According to revTPSS, rutile HfO2 (P42/mnm) has a ΔE (vs. P21/c phase) of 60.81 meV per atom.